At the MS2 level, Ge4Te3S in Pm-3m (remark: doubtful: the cell and its end members may not have kept one structure) shows a mixing energy relative to GeS and GeTe in the Fm-3m structure of 65.77 meV/atom.